Compound	Symmetry	Theory	Result
Cs3Y3NpSe8	R-3m	r²SCAN+rVV10	volume 33.9 Å³ per atom
ScNi15Al4	P4/mmm, tetragonal	DFT-r2SCAN	states at the Fermi level 0.55 per eV per atom
Ba5Sr2MgZn2	P4/mbm	DFT-r2SCAN	mean Bader basin volume (Ba) 40.9 Å³; mean Bader basin volume (Sr) 49.9 Å³; mean Bader basin volume (Mg) 61.8 Å³; mean Bader basin volume (Zn) 51.6 Å³
α-LiUO2(AsO4)	P-1	DFT-r2SCAN	mean Bader basin volume (Li) 3.4 Å³; mean Bader basin volume (U) 15.0 Å³; mean Bader basin volume (As) 7.8 Å³; mean Bader basin volume (O) 16.5 Å³